Calculated properties

Task: estimate the r2SCAN+SOC result for the (001) surface of ScZrBi in P4/nmm (7.9 Å film).
Answer: WF 2.79 eV

Q: What does mBEEF give for V substituting for Mo in 2H-MoSe2 in P63/mmc (25% V)?
A: The net spin magnetic moment per cell is 1 Bohr magnetons and the max. atomic spin moment ms is 1.274 Bohr magnetons.